First-principles data

breaking of the In-As bond in a cluster model of InAs, In(OH)₂(H₂O)-AsH₂, on reaction with HBr in the aqueous phase, 3 further explicit waters, etchant at 1 mol/L, its parts already together, a path on which the metal first binds the new group; ωB97M-V/C-PCM//B3LYP-D4 (remark: this method missed its lab check; includes the metal's uptake of water; the metal may hold too few waters); Gibbs energy of the reactant complex relative to the separated reactants (25 °C) -68.2 kJ/mol; Gibbs energy of the first transition state relative to the separated reactants (In-Br forms, 25 °C) -53.7 kJ/mol; Gibbs energy of the first intermediate relative to the separated reactants (with the bond whole and a new group other than water on the metal, 25 °C) -91.2 kJ/mol; Gibbs energy of the second transition state relative to the separated reactants (3 H transfers, 25 °C) 26.6 kJ/mol; Gibbs energy of the second intermediate relative to the separated reactants (with the bond whole and a new group other than water on the metal, 25 °C) -17.2 kJ/mol; Gibbs energy of the third transition state relative to the separated reactants (In-As breaks, 25 °C) -14.2 kJ/mol
the aqueous cleavage of the Si-N bond of Si(CH3)3-NHSiH3 (a cluster model of SiCN) by water (helped by H3PO4), 3 further explicit waters, etchant at 1 mol/L, direct path with no adduct; ωB97M-V/C-PCM//B3LYP-D4 (remark: this method missed its lab check); Gibbs energy of the reactant complex relative to the separated reactants (25 °C) 26.2 kJ/mol; Gibbs energy of the transition state relative to the separated reactants (Si-O forms, Si-N breaks and H transfer, 25 °C) 63.7 kJ/mol; Gibbs energy of the product complex relative to the separated reactants (25 °C) -17.7 kJ/mol